Computed values

Crystal	Symmetry	Functional	Remark	Magnetization M [Bohr magnetons per atom]
Bi3SbTe4Se2	R-3m	r2SCAN+rVV10	-	0.0
AsGeSbSe5	#4	r2SCAN+rVV10	-	0.0
Si3As2Se3	Cmc21	r2SCAN+rVV10	-	0.0
CoMo3P4	#166	r2SCAN+rVV10	-	0.0
Se2Zr	#166	r2SCAN+rVV10	-	0.0
Ag2HfO3	#185	r2SCAN	-	0.0
O6Pd2Ti	#136	r2SCANh	-	0.0
Fe7IrNb8Sb8	#44	r2SCAN	the magnetic order is undecided	0.0
ClCsO4	#139	r2SCAN	-	0.0
W3CrPt8	Pmmm	r2SCAN	-	0.0
HfN8SrY6	#225	r2SCAN	-	0.0
Li4NbO5	P-1	r2SCAN	-	0.0